Computed values

Heusler MnCo₂Ti [#225] / revTPSS / net moment 1.25 μB per atom
Cd₂SrWO₆ [#12] / DFT (r2SCAN) / hole mass (harmonic mean over directions) 2.174 m_e